In1 Ti3 [P4/mmm, tetragonal]; SG4; volume per atom: 17.7 Å^3/atom